First-principles data

Task: estimate the RPA@r2SCAN result for NaRhTe2 (space group R-3m).
Answer: heat of formation -0.66 eV/atom